{"formula": "α-cristobalite SiO2(101) with 2.4 OSiMe3 and 2.4 OH per nm²", "case": "reaction O-H* + SiMe3(NMe2) → O-SiMe3* + HNMe2 (first ligand exchange), slab model with a 1.63 nm² lateral cell", "xc": "r²SCAN+rVV10", "new Si-O bond length in the product [angstrom]": 1.66}